Calculated properties

A Gd atom occupying a Mg lattice site in rock-salt magnesium oxide was studied in HSE06 hybrid DFT (remark: a lower state may be missing; a further charge may be stable; this method missed its lab check), where its most positive stable charge state equals 1 e and its lowest value of q among the stable charge states equals 0.00 e.
Within HSE06 hybrid DFT, a Pd atom occupying an In lattice site in zinc-blende indium phosphide is found to have a most positive stable charge state of 1 e.
Within r2SCAN with HSE06 band edges, a S atom occupying a P lattice site in zinc-blende aluminum phosphide (F-43m, No. 216) (remark: a further charge may be stable; this method missed its lab check) is found to have a most positive stable charge state of 1 e and a lowest value of q among the stable charge states of 0.00 e.
An interstitial Fe atom in indium gallium zinc oxide (ZnInGaO4) (R3m, No. 160) was studied in r2SCAN with HSE06 band edges (remark: a lower state may be missing; the guest may have taken a host atom's site; a further charge may be stable), where its most positive stable charge state equals 3 e.
An interstitial H atom in α-aluminum fluoride (R-3c, No. 167) was studied in DD-RSH-CAM (remark: this method missed its lab check), where its most positive stable charge state equals 1 e and its lowest value of q among the stable charge states equals -1 e.
A Sr atom occupying a Ga lattice site in β-gallium oxide (C2/m, No. 12) (Wyckoff letter i, multiplicity 4, bonded to 6 O, mean bond length 2.00 Å) was studied in r2SCAN with HSE06 band edges (remark: a further charge may be stable; this method missed its lab check), where its most positive stable charge state equals 0.00 e and its lowest value of q among the stable charge states equals -1 e.
An interstitial Cu atom in diamond-cubic germanium (Fd-3m, No. 227) was studied in DD-RSH-CAM (remark: a lower state may be missing; this method missed its lab check), where its most positive stable charge state equals 1 e and its lowest value of q among the stable charge states equals 0.00 e.
Within HSE06 hybrid DFT, a Ge atom occupying an In lattice site in wurtzite indium nitride (P63mc, No. 186) (remark: a further charge may be stable; this method missed its lab check) is found to have a most positive stable charge state of 1 e and a lowest value of q among the stable charge states of 0.00 e.